clean Cu(100), surface Cu atom (bonded to 8 Cu, and to C of the adsorbate; 0.1 Å above the adsorbate-free surface's top heavy atom; one of 3 alike) beside the adsorbed product of the step CoCp(CO)2 → Co(C5H5)(CO)* + CO*, coverage 0.99 × 10¹⁴ cm⁻² by r2SCAN ΔSCF on r2SCAN+rVV10 geometries (remark: its lab check passed, but had no case like this; the product may have lower forms) → Cu 2p3/2 binding energy (referenced to the Fermi level, calibrated to one measured line) 932.87 eV, ΔE_B(Cu 2p3/2) relative to the substrate line 0.07 eV, Cu 2p3/2 XPS shift due to initial-state effects, measured from the substrate's own peak 0.04 eV, Cu 2p3/2 core-level shift from the substrate line (final-state part only) 0.03 eV
hydroxylated m-HfO2(-111) slab with 2.3 singly coordinated and 2.3 bridge-bonded OH groups per nm² of surface, Cu atom (in C5H12CuSi; bonded to 2 C, and to 2 O of the surface) of the adsorbed product of the step O-H* + Cu(hfac)(vtms) → O-Cu(vtms)* + Hhfac (vtms = vinyltrimethylsilane), coverage 0.76 × 10¹⁴ cm⁻² by PBEsol ΔSCF on r2SCAN+rVV10 geometries (remark: its lab check passed, but had no case like this; its calibration, in a metal, may not carry over; the product may have lower forms; less sure for a transition metal in a compound) → Cu 2p3/2 binding energy (referenced to the vacuum level of the adsorbate-free surface, calibrated to one measured line) 938.49 eV